DFT results

Compound	Space group	System	Theory	Remark	Result	lab value
Sc2Pt2SnTe (112) surface	P-4m2	-	r2SCAN	on (112), next to Sc	DFT-r2SCAN reaction barrier for H2 dissociation from the adsorbed molecular precursor 0.09 eV; r2SCAN transition-state energy for H2 dissociation -0.21 eV	-
CsLaTe4	P4/nbm	-	r2SCANh	-	calculated direct gap Eg^dir 1.96 eV; calculated Eg (with SOC) 1.15 eV; crystallographic density Dx 5.39 g/cc; ΔE vs. competing phases -24 meV atom⁻¹	-
(H3O)HgF3	R-3	-	r2SCAN+rVV10	-	compression modulus 43 GPa	-
Ba3Pt7Au8	Cmmm	neutral V_Pt	r2SCAN	-	vacancy-induced Δμ_tot 0.00 Bohr magnetons	-
SnSe2	C2/m	-	r2SCAN+rVV10	-	calculated VBM–CBM gap 0.00 eV	SnSe2 (P-3m1): band gap = 1.0 eV (n-type)
Gd8AgGa7O24	P1	-	r2SCAN	-	compression modulus 185 GPa	-
Mn5Co2N	Cmmm	-	r2SCAN	-	V/N 11.9 Å³/atom	-
SrGa2SeS3	Fddd	-	r2SCAN	-	calculated VBM–CBM gap 2.94 eV	-
Hf10Ta6C15	Im-3m	-	r2SCAN	-	crystallographic density Dx 13.33 g/cc; ΔE vs. competing phases 20 meV atom⁻¹; cohesive energy (E_coh) 8.23 eV per atom; DOS at EF 0.20 per eV per atom	-
Ag2HgSnSe4	Pmn21	-	r2SCAN+rVV10	-	crystallographic density Dx 6.40 g/cc; ΔE vs. competing phases 14 meV atom⁻¹; cohesive energy (E_coh) 2.93 eV per atom	density = 6.523 g/cm³ (orthorhombic, calculated from X-ray data)
orthorhombic PtSi	Pnma	-	revTPSS	-	magnetic moment per atom 0.00 μB/atom	-
BaLa7SbAs5S2	Pmma	-	r2SCAN+rVV10	-	magnetic moment per atom 0.00 μB/atom	-
B20 ReSi	-	-	r2SCAN	-	formation enthalpy -0.29 eV per atom	formation enthalpy = -42.6 kJ/mol (298 K)
CoTcN2	P-6m2	-	r2SCAN	-	calculated VBM–CBM gap 0.26 eV	-
SrV5As4O17	P4	-	r2SCAN+U	-	formation enthalpy -2.12 eV per atom	-
Na5Ca7Co4N12	C2	-	r2SCAN	-	formation enthalpy -0.50 eV per atom	-
Mn2As2O7	C2/c	-	r2SCAN	-	crystallographic density Dx 4.45 g/cc; ΔE vs. competing phases 30 meV atom⁻¹; cohesive energy (E_coh) 4.56 eV per atom	-
AcNbO4	I-4	-	r2SCAN+rVV10	-	formation enthalpy -3.45 eV per atom	-
Tm3AlO6 (100) surface	P2_1/c	-	r2SCAN	-	γ_surf 1.57 J m⁻²	-
Ti3W4C7	P6_3/mmc	-	r2SCAN, from the Fermi surface	-	⟨ωp⟩ 2.10 eV	-
CuBeGa2Si3BN8	Pc	-	HSE06	-	V/N 9.2 Å³/atom	-
alpha-NaAlO2	R-3m	-	r2SCAN	-	crystallographic density Dx 3.63 g/cc; ΔE vs. competing phases 28 meV atom⁻¹; cohesive energy (E_coh) 5.37 eV per atom	density = 3.61 g/cm³ (α-NaFeO2 type, high-pressure form, synthesised at 110 kbar and 900 C)
Sr2CaPtSbTe2	P63/mmc	-	r2SCAN	-	formation enthalpy -1.57 eV per atom	-
Sb(SeO3)F3 (001) surface	P-1	-	r2SCAN+rVV10	-	γ_surf 0.11 J m⁻²	-